Simulation summary

Compound  Symmetry  Case  Method  Result
B4 Ni1 Np1  I4/mmm  -  r2SCAN  density 9.25 g/cm³; energy above competing phases -26 meV/atom; cohesive energy 6.19 eV/atom; states at Fermi level 0.45 per eV per atom
α-HfNI  -  -  r2SCAN+D4  formation energy -1.7 eV/atom
Hg1 In3 Na2  P3m1  -  r2SCAN  magnetic moment 0.0 μB/atom
Cs1 F6 Pd2 Rb1  I422  NM calculation  r2SCAN+rVV10  volume 16 Å³/atom
Cu1 P3 Si4  Amm2  -  r2SCAN  magnetic moment 0.0 μB/atom
Pd3 Rb8 Sb8  C2/m  -  r2SCAN+rVV10  density 4.76 g/cm³; energy above competing phases 41 meV/atom; cohesive energy 2.76 eV/atom; states at Fermi level 0.10 per eV per atom
LiClO4  R-3  -  r2SCAN+rVV10  exfoliation energy 9.2 meV/Å²
CaCu3O4  Pm-3n  -  r2SCAN  largest atomic moment 0.51 μB; magnetisation 0.00 T; lead of parallel spins over the best other order -45.6 meV per magnetic atom